DFT results

IrZr3Y3Te2 in P-62m | r²SCAN | width of the photon-energy range with hyperbolic dispersion: 0.00 eV | avg. Im ε_inter for λ from 800 to 2500 nm: 34